Calculated properties

r²SCAN+SOC run on tetragonal SrAuZn3 (No. 107), neutral missing Sr atom, 25-atom host supercell, chemical potentials taken from the elemental phases finished: E_form = 3.22 eV
PET-MAD-S 1.6 (machine-learned potential) run on tetragonal In2Au4SbBi (No. 139), neutral missing In atom, 32-atom host supercell, chemical potentials taken from the elemental phases finished: E_form = 0.99 eV
PBEsol run on monoclinic Zn3Al2Sn3N8 (No. 6), neutral missing Al atom (site 2 of 2), 32-atom host supercell, chemical potentials taken from the elemental phases finished: E_form = 6.39 eV
PET-OMat-S (machine-learned potential) run on rhombohedral Sc4IrCu2Zn (No. 166), neutral missing Zn atom, 32-atom host supercell, chemical potentials taken from the elemental phases finished: E_form = 1.31 eV